DFT results

Task: estimate the HSE06-D3(BJ)//r²SCAN+rVV10 result for the reaction Ga* + F* + CH3OH(g) → Ga(OCH3)* + HF(g) at a top Ga atom (originally bonded to 6 F) on GaF<sub>3</sub> (01-12) facet at its site of sixfold coordination (cell area 2.01 nm²) (remark: not checked against measurements; a state may be metastable).
Answer: ΔE<sub>uptake</sub> of the ligand -0.24 eV

Q: What does rev-vdW-DF2//r²SCAN+rVV10 give for the reaction Zr(hfac)* + F* + Hhfac(g) → Zr(hfac)2* + HF(g) at a top Zr atom (originally bonded to 6 F; already out on the surface, 6.4 Å from its lattice site) on fluorinated m-ZrO<sub>2</sub>(-111) with 18.0 F/nm² (with surface reconstruction, 1.33 nm² surface cell) (remark: not checked against measurements; crowded by its periodic images; the last uptake includes an O atom's return to its site; the surface has many rebuilt forms, and lower ones may exist; the surface is metastable, as it has a lower form)?
A: The ΔE<sub>uptake</sub> of the ligand is -0.59 eV.